Computed values

At the HSE06 level, CrVO₂(OH)₂ in Pmn2₁, No. 31 shows a theoretical min. direct gap of 2.42 eV.

According to HSE06, ordered InAs₀.₂₅P₀.₇₅ in I4̄2m, No. 121 has a theoretical min. direct gap of 1.16 eV.

According to HSE06, calcite-type FeBO₃ in R3̄c, No. 167 has a theoretical min. direct gap of 3.67 eV, a D_calc of 4.25 g/cc and an energy relative to competing phases of 2 meV per atom. Experimentally, it has a density of 4.28 g/cm³ (trigonal, 298 K, X-ray density).

At the HSE06 level, zinc-blende AlAs in F4̄3m, No. 216 shows a theoretical min. direct gap of 2.87 eV and a theoretical band gap with SOC of 1.99 eV. As measured, AlAs (F-43m) has a smallest direct gap of 3.0 eV (zincblende) and a band gap of 2.2 eV (0 K).

According to HSE06, BaFeN₂ in C2/c, No. 15 has a theoretical min. direct gap of 1.23 eV.

According to HSE06, ZnSnO₂ in P2₁/c, No. 14 has a theoretical min. direct gap of 3.31 eV, a theoretical band gap with SOC of 3.26 eV, a D_calc of 5.30 g/cc and an energy relative to competing phases of 33 meV per atom.

At the HSE06 level, cinnabar-type HgSe in P3121 shows a theoretical min. direct gap of 1.53 eV. Measurements on HgSe (F-43m) find a band gap of 0.0 eV (zero-gap material).

At the HSE06 level, Hg₄ZnAs₂Br₄ in I4̄, No. 82 shows a theoretical min. direct gap of 2.56 eV.

According to HSE06+D3, CsAuI₂ in P6₃/mmc, No. 194 has a theoretical min. direct gap of 2.98 eV, a theoretical band gap with SOC of 2.37 eV, a D_calc of 5.99 g/cc and an energy relative to competing phases of 153 meV per atom.

According to HSE06, CuHgZnGaTe₄ in I4̄, No. 82 has a theoretical min. direct gap of 1.16 eV.

At the HSE06 level, ZnGa₂SnN₄ in I4̄2m, No. 121 shows a theoretical min. direct gap of 1.90 eV and a theoretical band gap with SOC of 1.90 eV.

At the r²SCAN+rVV10 level, half-Heusler HfCoBi in F-43m shows a theoretical min. direct gap of 1.72 eV.